{"compound": "InGaSb2", "space_group": "P3m1", "method": "DFT (PBEsol)", "mass per unit volume [g/cm³]": 5.628, "average nearest-neighbor distance ⟨dNN⟩ [angstrom]": 2.698, "unit-cell parameter a [angstrom]": 4.453, "c-axis lattice parameter [angstrom]": 7.355, "average of the 4 shortest interatomic distances from the In site [angstrom]": 2.788}
{"compound": "Sr2HfZrO6", "space_group": "Amm2", "method": "DFT (PBE)", "mass per unit volume [g/cm³]": 6.238, "average nearest-neighbor distance ⟨dNN⟩ [angstrom]": 2.185, "unit-cell parameter a [angstrom]": 8.308, "lattice parameter b [angstrom]": 5.872, "c-axis lattice parameter [angstrom]": 5.904, "average of the 4 shortest interatomic distances from the Zr site [angstrom]": 2.070}
{"compound": "CuO", "space_group": "P6_3mc", "method": "DFT (PBEsol)", "mass per unit volume [g/cm³]": 5.996, "average nearest-neighbor distance ⟨dNN⟩ [angstrom]": 1.898, "unit-cell parameter a [angstrom]": 3.083, "c-axis lattice parameter [angstrom]": 5.351, "average of the 4 shortest interatomic distances from the Cu site [angstrom]": 1.931, "measured": "CuO (tenorite, C2/c): density 6.509 g/cm³ (X-ray)"}
{"compound": "Ti3Sn3N8", "space_group": "P-6", "method": "DFT (PBE)", "mass per unit volume [g/cm³]": 4.655, "average nearest-neighbor distance ⟨dNN⟩ [angstrom]": 1.958, "unit-cell parameter a [angstrom]": 8.640, "c-axis lattice parameter [angstrom]": 3.376, "average of the 4 shortest interatomic distances from the Ti site [angstrom]": 1.930}
{"compound": "Sr2TiNbO6", "space_group": "P4/mmm", "method": "DFT (PBEsol)", "mass per unit volume [g/cm³]": 5.502, "average nearest-neighbor distance ⟨dNN⟩ [angstrom]": 2.124, "unit-cell parameter a [angstrom]": 3.963, "c-axis lattice parameter [angstrom]": 7.916, "average of the 6 shortest interatomic distances from the Nb site [angstrom]": 1.985}
{"compound": "CuW", "space_group": "P4/mmm", "method": "DFT (PBEsol)", "mass per unit volume [g/cm³]": 15.14, "average nearest-neighbor distance ⟨dNN⟩ [angstrom]": 2.620, "unit-cell parameter a [angstrom]": 2.620, "c-axis lattice parameter [angstrom]": 3.953, "average of the 8 shortest interatomic distances from the Cu site [angstrom]": 2.664}
{"compound": "Na4RuO4", "space_group": "I4/m", "method": "DFT (PBE)", "mass per unit volume [g/cm³]": 3.455, "average nearest-neighbor distance ⟨dNN⟩ [angstrom]": 2.082, "unit-cell parameter a [angstrom]": 7.202, "c-axis lattice parameter [angstrom]": 4.763, "average of the 4 shortest interatomic distances from the Ru site [angstrom]": 1.906}
{"compound": "cubic TiO2", "space_group": "Fm-3m", "method": "DFT (PBE)", "mass per unit volume [g/cm³]": 4.724, "average nearest-neighbor distance ⟨dNN⟩ [angstrom]": 2.089, "unit-cell parameter a [angstrom]": 4.824, "average of the 8 shortest interatomic distances from the Ti site [angstrom]": 2.089, "measured": "TiO2 (phase not stated): density 4.25 g/cm³ (theoretical density)"}
{"compound": "CdGeAs2", "space_group": "Aem2", "method": "DFT (PBEsol)", "mass per unit volume [g/cm³]": 5.508, "average nearest-neighbor distance ⟨dNN⟩ [angstrom]": 2.469, "unit-cell parameter a [angstrom]": 8.371, "lattice parameter b [angstrom]": 8.352, "c-axis lattice parameter [angstrom]": 11.55, "measured": "CdGeAs2 (chalcopyrite, I-42d): density 5.6 g/cm³ (298 K, crystalline)"}
{"compound": "InPbSi", "space_group": "P63/mmc", "method": "DFT (r2SCAN)", "mass per unit volume [g/cm³]": 7.846, "average nearest-neighbor distance ⟨dNN⟩ [angstrom]": 3.055, "unit-cell parameter a [angstrom]": 5.274, "c-axis lattice parameter [angstrom]": 6.151, "average of the 14 shortest interatomic distances from the In site [angstrom]": 3.363}
{"compound": "TiReFeIr", "space_group": "P4mm", "method": "DFT (LDA)", "mass per unit volume [g/cm³]": 15.09, "average nearest-neighbor distance ⟨dNN⟩ [angstrom]": 2.494, "unit-cell parameter a [angstrom]": 2.894, "c-axis lattice parameter [angstrom]": 6.332, "average of the 14 shortest interatomic distances from the Ir site [angstrom]": 2.795}
{"compound": "NaYCdN2", "space_group": "P-4m2", "method": "DFT (PBEsol)", "mass per unit volume [g/cm³]": 4.259, "average nearest-neighbor distance ⟨dNN⟩ [angstrom]": 2.397, "unit-cell parameter a [angstrom]": 4.133, "c-axis lattice parameter [angstrom]": 5.760, "average of the 6 shortest interatomic distances from the Na site [angstrom]": 2.819}